With optB88-vdW on rev-vdW-DF2 geometries, we obtain for an ordered monolayer of the thiol C11H24S (R-SH → RS* + H*, R = undecyl, H* on a surface anion) on unpassivated (110) face of rutile-structured TiO2 (remark: this kind of calculation missed its lab check; sensitive to the slab's thickness; at one density or more, not every molecule is bonded to the surface; at one density or more, protons moved, so the layer isn't quite the equation's product) a packing density with the lowest energy per molecule (out of 2.61, 3.49 and 5.23) of 2.61 molecules/nm².
With TASK, we obtain for V_O near the a-SiO2/β-Ga2O3(010) interface (3.1 Å deep in the a-SiO2 layer measured from interface 1, bonded to 2 Si) (remark: one site in one model; a nearby site is lower; a lower state of another sort isn't counted; the same calculation in HSE06 missed its lab check) a transition level above valence band of β-Ga2O3 (+2/0) of 1.27 eV.